Calculated properties

| Crystal | Symmetry | Method | Remark | Result |
|---|---|---|---|---|
| CaGaO4B | Ccc2 | r²SCAN | - | stiffness matrix element C44 14.5 GPa; stiffness matrix element C55 35.6 GPa; stiffness matrix element C66 29.1 GPa |
| Ba-Sr-Ca compound Ba6SrCa2 | Fmmm | r²SCAN | - | Ca local moment 0.04 μ_B |
| Ba2Te2S5 | P-1 | r2SCAN + spin-orbit coupling | - | r²SCAN bandgap including SOC 0.76 eV |
| L11 CuNi | - | r²SCAN | - | mean Ni spin magnetic moment including the spin polarization it induces 0.37 μ_B |
| YNiZnSi2 | I-4m2 | r²SCAN | - | formation energy per atom -0.68 eV atom⁻¹ |
| Ba2CaSnTe4 (barium calcium tin telluride) | P2/m | r2SCAN + spin-orbit coupling | - | spin-splitting energy ΔE (VB) 0.00 meV; α (VB spin splitting) 0.00 eV Å; conduction band spin-splitting energy 0.00 meV; spin-splitting strength α in the conduction band 0.00 eV Å |
| Rh4Pd2In2C (rhodium palladium indium carbide) | P4/mmm | r²SCAN | metallic, and in good metals electrons carry most of the heat | B/G ratio 2.75; longitudinal acoustic velocity 5.12 km/s; transverse sound velocity 2.54 km/s; Debye velocity 2.85 km/s; θD 347 K; amorphous limit of the lattice thermal conductivity 0.95 W m-1 K-1 |
| Ba4Nd2Cu2O9 | P-4n2 | r²SCAN | - | hole eff. mass (c direction) 0.37 mₑ |
| Co-Ni-Pd compound Co3Ni2Pd | C2/m | r²SCAN | - | orbital-resolved DOS at EF for Co 3d (eV⁻¹ per Co atom) 0.82; orbital-resolved DOS at EF for Ni 3d (eV⁻¹ per Ni atom) 0.83; orbital-resolved DOS at EF for Pd 4d (eV⁻¹ per Pd atom) 0.29 |
| La2IrB10 (lanthanum iridium boride) | Pbam | r²SCAN | - | average interband ε₂ between 800 and 2500 nm 9.8 |
| Mo2TaTe4Se2 | R3m | r2SCAN+rVV10 | - | occupation n_5d per Ta atom 3.8; occupation n_4d per Mo atom 5.5; occupied Mo 4d band centre relative to EF -2.18 eV; occupation n_5s per Te atom 1.8; occupied Te 5s band centre relative to EF -11.19 eV; occupation n_5p per Te atom 4.1 |
| Cs2NaPbF6 (cesium sodium lead fluoride) | Fm-3m | r2SCAN shifted to the HSE06 gap | - | static refractive index n(0) 1.71; high-frequency dielectric constant 2.93; 589 nm refractive index 1.48; threshold energy for direct absorption of 1 per micrometer 1.54 eV; calculated onset energy in excess of the band gap Eg 0.27 eV; threshold energy for direct absorption of 10 per micrometer 1.54 eV |